Simulation summary

BaScCoO6 (space group P312) by MACE-MPA-0 (machine-learned potential) (remark: without LO-TO splitting) -> ω_max(Γ) 606 cm-1